Simulation summary

At the PET-OMat-S (machine-learned potential) level, Fe4InGa (P-3m1) (1 + 1 superlattice) shows a c44 of 52.64 GPa, a Poisson's ratio (Voigt–Reuss–Hill average) of 0.322, a polycrystalline P-wave velocity of 4.864 km/s, a transverse acoustic velocity v_T in polycrystalline form of 2.494 km/s and an elastic Debye temperature θ_D of 347.6 K.
At the DFT-PBEsol level, SnNi6Sb (No. 225) ((1,1) superlattice) shows an average volume per atom of 12.4 A^3/atom.
At the SCAN level, ZnPd2Zr (No. 194) (remark: doubtful: it includes the strain energy of another functional's geometry) shows a formation energy from the elements of -0.74 eV atom⁻¹.
According to DFT (r2SCAN), AlCu2Ti (No. 123) has a unit cell dimension a of 2.867 Å, a cell length c of 6.606 Å, a crystallographic density D_x of 6.177 g/cc, a mean distance to the closest neighbouring atom of 2.572 Å and an avg. distance from Ti to its 12 NNs of 2.760 Å.
At the DFT-PBEsol level, CoTi2Y (No. 11) shows an average volume per atom of 17.8 A^3/atom.
At the optB86b-vdW level, SnCr6Ge (No. 187) ((1,1) superlattice) shows a formation energy from the elements of 0.19 eV atom⁻¹.
According to r²SCAN+rVV10, TaHfTeSSe2 (No. 6) ((1,1) superlattice) has an avg. distance from S to its 3 NNs of 2.523 Å and an avg. distance from Te to its 3 NNs of 2.823 Å.
According to SG4, InNb3 (No. 223) has a density of states within about 0.4 eV of the Fermi energy of 1.328 states/eV per atom.
At the hybrid DFT (HSE06) level, B2AsP (P-4m2) (1 + 1 superlattice) shows a median energy of optical excitations of 6.990 eV and a harmonic mean of the directional hole effective masses of 0.254 mₑ.
According to MN12-SX, AlTaNb (No. 194) has a calculated E_g of 0.00 eV.
According to RPA@PBEsol, GaCoRhMn (No. 216) (remark: doubtful: it includes the strain energy of another functional's geometry) has a formation energy from the elements of -0.39 eV atom⁻¹.
At the LAK level, lead hafnium oxide (No. 38) shows a harmonic mean of the directional hole effective masses of 0.612 mₑ.
At the hybrid DFT (HSE06) level, LaYOs4 (Pmma) (2 + 2 superlattice) shows a calculated E_g of 0.00 eV.
According to PET-OMat-S (machine-learned potential), Cu3Au-type SnNi3 has a formation energy from the elements of -0.18 eV atom⁻¹. Measurements on SnNi3 (P63/mmc) find a formation enthalpy of -97.3 kJ/mol (298 K).
According to DFT (r2SCAN), VTiB2 (No. 38) ((1,1) superlattice) has an average volume per atom of 9.8 A^3/atom.
According to DFT (r2SCAN), MgSnSeTe (No. 186) has an average volume per atom of 31.9 A^3/atom.
According to DFT (r2SCAN), Au5Ti (No. 65) has a magnetic moment per atom of 0.17 μB per atom.
According to DFT (r2SCAN), Cr3Si-type AlMo3 has a density of states within about 0.4 eV of the Fermi energy of 0.418 states/eV per atom.
At the PET-OMat-S (machine-learned potential) level, IrCoNb2Si2 (No. 115) ((2,2) superlattice) shows an isotropic shear modulus μ (Hill approximation) of 91.42 GPa, a Young's modulus (Voigt–Reuss–Hill average) of 236.0 GPa, a Poisson's ratio (Voigt–Reuss–Hill average) of 0.291, a polycrystalline P-wave velocity of 6.091 km/s, a transverse acoustic velocity v_T in polycrystalline form of 3.308 km/s and an elastic Debye temperature θ_D of 433.1 K.
According to DFT-PBEsol, Sr2MnZnO2S2 (P3m1) has a calculated E_g of 0.66 eV.
At the EAM (force field) level, MoCoTa (No. 74) ((1,1) superlattice) shows a compression modulus of 176 GPa.
At the DFT (LDA) level, PtRhFe (No. 107) (remark: not the ground state) shows a density of states within about 0.4 eV of the Fermi energy of 1.283 states/eV per atom, a spin polarization near the Fermi level of 17.50 %, a largest single-site spin moment (m_max) of 2.245 μB, a magnetocrystalline anisotropy K per atom (K > 0 for an easy axis) of 0.268 meV per atom, a MAE per unit volume (positive for easy-axis anisotropy) of 3.319 MJ/m³ and an orbital moment of the most magnetic element of 0.073 μB.
At the RPA@r²SCAN level, Al2PtIr (No. 166) ((2,2) superlattice) shows a formation energy from the elements of -0.92 eV atom⁻¹.
According to hybrid DFT (HSE06), NbTaLu2O8 (No. 2) ((2,2) superlattice) has a formation energy from the elements of -3.31 eV atom⁻¹.
According to SCAN+rVV10, CsRbZn2P2 (P-3m1) (remark: doubtful: it includes the strain energy of another functional's geometry) has a formation energy from the elements of -0.52 eV atom⁻¹.
At the PET-OMat-S (machine-learned potential) level, MoCrMg2N4 (No. 164) ((2,2) superlattice) shows an average volume per atom of 9.3 A^3/atom.
According to PET-OMAD-S (machine-learned potential), BiHg2SbAs2 (No. 7) ((2,2) superlattice) has a compression modulus of 21 GPa.
At the DFT-PBEsol level, Mn3Ti3O (No. 157) ((1,1) superlattice) shows a crystallographic density D_x of 5.927 g/cc, a mean distance to the closest neighbouring atom of 2.012 Å, a unit cell dimension a of 4.880 Å, a cell length c of 4.407 Å, a mean shortest distance from Ti to any other atom of 2.003 Å and a mean shortest distance from Mn to any other atom of 2.023 Å.
According to r²SCAN+rVV10, WReTe4 (No. 187) ((1,1) superlattice) has a magnetic moment per atom of 0.16 μB per atom.
At the SCAN level, Sn2Mg2SbPAs2 (No. 1) ((2,2) superlattice) shows an effective mass of electrons of 0.09 mₑ.
At the TM level, In6ZrHf (No. 107) ((1,1) superlattice) shows a calculated E_g of 0.00 eV.
According to SOGGA, disodium metasilicate (No. 36) (remark: doubtful) has a harmonic mean of the directional hole effective masses of 3.176 mₑ.